RuCu3Ga5 (I-4m2)
functional: DFT-PBEsol
reflectance at 589 nm: 65.99 %
n at 589 nm: 3.445
extinction coefficient k at 589 nm: 4.556
n at 193 nm: 0.870
extinction coefficient k at 193 nm: 2.166